Task: estimate the r²SCAN result for an O atom (bonded to 1 In, 1 Ga and 1 Zn; 3.50 Å from the defect) at an O vacancy holding two H (charge 0; as two H on metals; the missing O was bonded to 1 Ga and 2 Zn; nearest metals Zn at 1.7 Å, Ga at 2.2 Å, Zn at 2.6 Å, Zn at 3.3 Å and Ga at 3.7 Å) in reduced-density amorphous InGaZnO4 (ρ = 5.53 g cm⁻³) (remark: not checked against measurements; a learned potential made the glass; includes a lasting rearrangement of the glass; with the core hole its sign may differ).
Answer: initial-state O 1s binding-energy shift (relative to its element's mean in the defect-free film) -0.15 eV and initial-state O 1s binding-energy shift (relative to the same atom without the defect) 0.12 eV

Q: What does RPBE ΔSCF on r²SCAN+rVV10 geometries give for a Ru atom (in C5H5Ru; bonded to 5 C, and to O and 3 Ir of the surface) of the adsorbed product of the step RuCp2 → Ru(C5H5)* + C5H5* on Ir(111)-(2×2)-O (θ = 1/4, fcc sites) (adsorption density 0.98 nm⁻²) (remark: not checked against measurements; the product may have lower forms; less sure for a transition metal in a compound)?
A: The core-level Ru 3d5/2 binding-energy shift (relative to Ru bonded to 10 C in gaseous RuCp2, after adding the adsorbate-free surface's work function) is -0.28 eV.

Q: What does rev-vdW-DF2 give for the reaction CCHCHCHC* → CHCHC* + CHC* on Ru(0001) (remark: not checked against measurements)?
A: The reaction energy (each species adsorbed separately) is 0.61 eV.

Q: What does PBEsol ΔSCF on r²SCAN+rVV10 geometries give for a C atom (bonded to 2 H, N and C; one of 2 alike) of intact adsorbed ethylenediamine on clean Cu(111) surface (adsorption density 1.14 nm⁻²) (remark: not checked against measurements; the hole is probably overscreened in this small cell)?
A: The core-level C 1s binding-energy shift (relative to C bonded to 2 H, N and C in gaseous ethylenediamine, after adding the adsorbate-free surface's work function) is 0.18 eV.

Q: What does rev-vdW-DF2 give for CHNH2* dissociation into NH2* and CH* on W(110)?
A: The C-N distance in the transition state (breaking bond) is 1.90 Å, the magnitude of the transition state's imaginary frequency (rigid slab) is 480 cm-1, the net Bader charge on the adsorbate in the transition state is -0.94 e and the zero-point correction to the forward barrier is -0.07 eV.

Task: estimate the r²SCAN on HSE06 geometries result for the Ge_Si-Cr_i associate in silicon (Si) (charge +1, spin 5/2, about C2v symmetry, nucleus: Si with 4 Si at 2.33 to 2.42 Å and 1 Cr at 2.47 Å, 2.47 Å from the atom with the most spin, mean of 2 alike).
Answer: net spin on the atom (in its Voronoi cell) 0.109 electrons

Task: estimate the CCSD(T) with measured sublimation enthalpies and rev-vdW-DF2's formation energy of the solid result for the reaction 2 Ru(tmm)(CO)3(g) + 3 SiH4(g) → Ru2Si3(s) + 4 C2H2(g) + 6 CO(g) + 8 H2(g) (tmm: trimethylenemethane).
Answer: reaction enthalpy at 298 K 6.90 eV

Q: What does optB88-vdW//r²SCAN+rVV10 give for the reaction O-H* + Ru(EtCp)(dmpd) → O-Ru(EtCp)* + Hdmpd (Ru(EtCp)(dmpd) = (2,4-dimethylpentadienyl)(ethylcyclopentadienyl)ruthenium) on methylated amorphous SiO2 (a model of SiOCH), with 2.8 Si-CH3 and 1.4 OH per nm² (1.45 nm² cell) (remark: not checked against measurements; one patch of a glass that a learned potential made; the slab may have a lower form)?
A: The reaction energy (from the separated reactants to the adsorbed products) is -0.95 eV, the reaction energy (from the separated reactants to the separated products) is 0.87 eV and the desorption energy of the gaseous product is 1.82 eV.

Task: estimate the r²SCAN on r²SCAN+rVV10 geometries result for a C atom (bonded to H and 2 C; C-C 1.39 Å; the lower in binding energy of 2 such) of gaseous aniline (isolated gas-phase molecule).
Answer: Bader charge of C (ground state) -0.18 e and Bader charge of C (with the core hole, counting its charge) -1.28 e

Q: What does PBEsol give for wurtzite AlN co-doped with Ca (16.7% of cation sites) and Si (16.7% of cation sites) ((0001) film, biaxial strain ε = +3%, one Al32Ca8Si8N48 quasirandom cell, no domain walls) (remark: not checked against measurements)?
A: The piezoelectric constant e33 is 1.84 C/m², the piezoelectric constant e31 is -0.37 C/m², the piezoelectric constant e15 is -0.15 C/m² and the piezoelectric constant e31,f of a clamped film is -1.17 C/m².

Task: estimate the rev-vdW-DF2 result for substitutional Bi on the O site in freestanding BiOCl monolayer (remark: the same atoms are lower as another defect; not checked against measurements).
Answer: formation energy when neutral (from solid Bi and O2 gas) 7.34 eV

Q: What does r²SCAN give for the C_N-P_Si associate in β-silicon nitride (net charge 0, at the N lattice position having 3 Si atoms 1.73 to 1.74 Å away)?
A: The Bader charge of N (one atom 3.1 Å from the defect's centre) is -2.31 e, the Bader charge of Si (one atom 3.2 Å from the defect's centre) is 3.08 e, the Bader charge of N (one atom 3.3 Å from the defect's centre) is -2.31 e, the Bader charge of Si (one atom 3.5 Å from the defect's centre) is 3.08 e, the Bader charge of N (one atom 3.6 Å from the defect's centre) is -2.31 e and the Bader charge of Si (one atom 3.6 Å from the defect's centre) is 3.08 e.

Task: estimate the r²SCAN result for an O atom (bonded to 2 Ga and 2 Zn; 2.53 Å from the defect) at interstitial H (charge +1; as a hydroxyl; nearest metals Zn at 2.4 Å, Ga at 2.4 Å, Ga at 2.5 Å, Ga at 2.5 Å and Zn at 2.6 Å) in amorphous In-Ga-Zn oxide (In:Ga:Zn = 1:3:6) (remark: not checked against measurements; a learned potential made the glass; includes a lasting rearrangement of the glass; without the cell's charged background, about 0.2 eV higher per unit of positive charge; with the core hole its sign may differ).
Answer: initial-state O 1s binding-energy shift (relative to its element's mean in the defect-free film) 0.17 eV and initial-state O 1s binding-energy shift (relative to the same atom without the defect) -0.23 eV

Q: What does RPBE ΔSCF on r²SCAN+rVV10 geometries give for a surface Mo atom (bonded to 2 O and 10 Mo, and to N of the adsorbate; 1.0 Å below the adsorbate-free surface's top heavy atom) beside intact adsorbed HfCp(NMe2)3 on Mo(110), with half a layer of O in threefold hollows (2×1) (coverage 0.89 per nm²) (remark: its lab check passed, but had no case like this; at best metastable, as a reacted form is lower)?
A: The core-level Mo 3d5/2 binding energy (from the Fermi level, calibrated to one measured line) is 228.34 eV and the core-level Mo 3d5/2 binding-energy shift (relative to the substrate's own line) is 0.45 eV.

Task: estimate the rev-vdW-DF2 result for the elementary step SiF2N(CH3)2* → SiFN(CH3)2* + F* on the Ni-terminated (100) surface of δ-Ni2Si (axes b < a < c) (remark: this method missed its lab check).
Answer: activation barrier from the adsorbed reactant 1.02 eV

Q: What does PBEsol on r²SCAN geometries give for the (10-10) IDB* in hexagonal gallium(III) nitride (GaN) [P6_3mc] (3% out-of-plane compression, with work against the resulting constant stress counted in the energy) (remark: not checked against measurements)?
A: The fault energy is 370 mJ/m².

Q: What does r²SCAN+rVV10 give for fluorinated m-HfO2(001) [7.6 bridging F nm⁻², 2.8 O nm⁻² → 2 F each] (1.05 nm² surface cell) (remark: a rebuilt layer, which a real surface needn't reach; the starting surface has a lower form)?
A: The number of broken back bonds in the cell is 2.

Q: What does r²SCAN+rVV10 give for wurtzite Al0.67Sc0.33N with Lu on 4.17% of the cation sites (stress-free, one quasi-random Al30Sc16Lu2N48 cell)?
A: The volume per cation site is 23.43 Å³, the c/a ratio is 1.518 and the mean internal parameter u is 0.3979.

Task: estimate the ωB97X-D3(BJ) result for gaseous SiF3(OH)⁺ (doublet, cation of: trifluoro(hydroxy)silane).
Answer: zero-point energy 0.586 eV, lowest harmonic wavenumber 98 cm-1 and highest harmonic wavenumber 3518 cm-1

Task: estimate the rev-vdW-DF2 result for Ta(NH)F3/ε-TaN(10-11) (N-terminated surface).
Answer: N-H bond length within the adsorbate 1.03 Å

Q: What does ωB97M-V//ωB97X-D3(BJ) give for the gas-phase dissociative ionization e⁻ + MoCp(OMe) → Mo(OMe)⁺ + Cp + 2 e⁻ (remark: not checked against measurements)?
A: The thermochemical threshold energy at 0 K is 11.31 eV.

Q: What does transition-state theory on rev-vdW-DF2//r²SCAN+rVV10 give for the reaction O-H* + MoOF4 → O-MoF4(OH)* on amorphous Ta2O5 with 4.7 OH/nm² (1.27 nm² periodic slab, gas held at 10 Pa) (remark: this method missed its lab check on sticking probabilities; a lower path may exist; a proton moves first, over the path's highest saddle; includes a surface proton's move; one patch of a glass that a learned potential made; other bonds change too; the product can fall back, so it assumes a further step that takes 1 s; the slab has a lower form)?
A: The log10 of the net rate per site in s⁻¹, ignoring competing reactions (150 °C) is -0.9, the log10 of the net rate per site in s⁻¹, ignoring competing reactions (250 °C) is -0.8, the log10 of the net rate per site in s⁻¹, ignoring competing reactions (350 °C) is -2.6 and the log10 of the net rate per site in s⁻¹, ignoring competing reactions (450 °C) is -4.1.

Q: What does HSE06 ΔSCF on r²SCAN geometries give for an O atom (neighbours In at 2.08 Å (which has 5 O), In at 2.14 Å (6 O), In at 2.18 Å (6 O), In at 2.41 Å (6 O)) in In2O3 with an amorphous structure (melt-quench model no. 1, without defects) (remark: not checked against measurements; a learned potential made the glass)?
A: The core-level O 1s binding-energy shift (relative to its element's mean in the defect-free film) is 0.79 eV.

Task: estimate the ωB97X-D3(BJ) result for the transition state for the oxidative addition reaction RhCl(PF3) + SiH2Cl2 → RhH(SiHCl2)Cl(PF3) in the gas phase (elementary step 2/2, S = 1 spin surface).
Answer: magnitude of the imaginary frequency 336 cm-1, total Hirshfeld charge on the first reactant's atoms 0.09 e and net spin population on the first reactant's atoms 1.61